Simulation summary

## TiTaCSi (space group R3m)
SevenNet-0 (machine-learned potential) results
bulk modulus B$_{0}$: 184 GPa

## Ru$_{5}$Ni (space group P$\bar{6}$m2)
SevenNet-0 (machine-learned potential) results
bulk modulus B$_{0}$: 281 GPa